When dichloro(tetramethylethylenediamine)cobalt adsorbed on α-cristobalite SiO2(101) with 4.9 single silanols per nm² (coverage 0.61 per nm², intact) is calculated with rev-vdW-DF2//r²SCAN+rVV10 (remark: the same calculation in r2SCAN+rVV10 missed its lab check), the adsorption energy (negative if bound) is -1.18 eV.
When atomic F adsorbed on Si(100)-(2×1), with one Cl on each dimer atom (coverage 0.85 per nm²) is calculated with r²SCAN+rVV10 (remark: not checked against measurements; a bond of the surface opens), the adsorption energy (negative if bound) is -3.79 eV and the adsorption energy (against half a free F2 molecule) is -2.93 eV.
When MoCl5 on hydroxylated monoclinic HfO2(-111) with 2.3 terminal and 2.3 bridging OH per nm² (adsorbed as the whole molecule, 0.76 per square nanometre) is calculated with rev-vdW-DF2//r²SCAN+rVV10 (remark: not checked against measurements; partly dissociated, with a bond stretched by over 18%; a bond of the surface opens), the adsorption energy (negative if bound) is -2.61 eV.